At the HSE06 level, PbCuAsO4(001) surface (#2) (15.0 Å thick layer) shows an ionization energy of 7.21 eV.

At the PBEsol level, CaSrNF (#160) shows a frequency of the lowest Γ-point optical mode (negative values denote imaginary frequencies) of 120.0 1/cm.

According to vdW-DF-cx, a film, in (110) orientation, of ZnNiY2 (around 10 angstroms thick, outermost yttrium swapped out for lutetium) has a workfunction of 2.96 eV.

At the MACE-MPA-0 (machine-learned potential) level, Ni3Co3Fe (#160) shows a frequency of the lowest Γ-point optical mode (negative values denote imaginary frequencies) of 63.35 1/cm.

At the r2SCAN level, TiZrB4(11-20) surface (#191) (7.7 Å thick layer) shows an average nearest-neighbor distance ⟨d_NN⟩ of 1.970 Å, a distance between the top and bottom atomic planes of the slab of 6.465 Å and a minimum nearest-neighbour distance of 1.709 Å.

According to r2SCAN, Y5LaSb6(010) surface (#12) (6.5 Å thick layer) has a surface energy of 1.22 J/m2.

At the r²SCAN+D3(BJ) level, tellurium at the iodine position (next to 1 Ca and 2 Cd) in CdCaI4 (#12) (on 1 of 24 sublattice sites) shows a total spin moment m_s of the cell of 1 μB and a largest single-site spin moment (m_max) of 0.506 μB.

According to r²SCAN+D3(BJ), a neutral titanium-site vacancy in TiZr2SiO8 (#35) (periodic cell with 48 atoms) has a total spin moment m_s of the cell of 4 μB and a largest single-site spin moment (m_max) of 0.678 μB.

According to PBEsol, VHf2TaC4 (R-3m) (remark: without LO-TO splitting) has a highest Γ-point phonon frequency of 711 1/cm.

According to DD-RSH-CAM, zircon-type VLuO4 has a median of the optical transition energies of 10.58 eV.

According to r2SCAN, neutral antisite indium on the arsenic sublattice (site 1 of 3) in In8P4As3Sb (#156) (periodic cell with 48 atoms) has an average outward breathing displacement of the defect's nearest neighbours of 0.111 Å and a largest displacement of a host atom of 0.168 Å.

According to HSE06, MnW3V4(110) surface (#123) (4.2 Å thick layer) has a workfunction of 4.78 eV.

According to LDA, a free-standing 2D crystal of W2Se3Te (remark: doubtful) has an EA of 5.21 eV.

At the HSE06 level, a neutral silicon-site vacancy (site 4 of 5) in Ge4Si5C3 (#156) (periodic cell with 48 atoms) shows an electronic density of states near the Fermi level (within about 0.4 eV) of 0.098 states/eV per atom.

At the r²SCAN+D4 level, AlIn5P4Sb2 (#8) (remark: doubtful: the gap is so narrow that the bands may be crossed or inverted) shows a calculated energy gap of 0.14 eV.

According to r2SCAN, GaMnB(100) surface (#65) (8.4 Å thick layer) has an average nearest-neighbor distance ⟨d_NN⟩ of 2.073 Å, a distance between the top and bottom atomic planes of the slab of 7.438 Å and a minimum nearest-neighbour distance of 1.741 Å.

At the r2SCAN level, Ti substituting for Ta in Ta4CuGa (P4/mcc) (1 in 16) shows a substitution energy of -0.14 eV.

According to HSE06, Ca5Se4Te(001) surface (#87) (6.0 Å thick layer) has an EA of 2.16 eV.

According to PBEsol+DMFT, YMnPt6 (P4/mmm) has a largest long-lived d-shell local moment in the paramagnetic state of 4.085 μB and a largest instantaneous d-shell moment m_inst of 4.174 μB.

According to BEEF-vdW, Cu2MgGeSe4(100) surface (#121) (8.6 Å thick layer) has an EA of 4.77 eV.

At the PBEsol level, a neutral nitrogen-site vacancy (site 2 of 4) in AlGa2N2As (#6) (24-atom supercell, referenced to the pure elements) shows an E_f of 2.02 eV.

At the HSE06 level, a neutral lanthanum-site vacancy in RuLaGe3 (#107) (25-atom supercell, referenced to the pure elements) (remark: doubtful: it includes the strain energy of another functional's geometry) shows an E_f of 5.48 eV.

At the r²SCAN+rVV10 level, MnCd4S5 (#82) shows a largest single-site spin moment (m_max) of 4.359 μB.

According to PBEsol, a neutral tellurium-site vacancy in SnPb3Se3Te (#38) (32-atom supercell, referenced to the pure elements) has an E_f of 2.03 eV.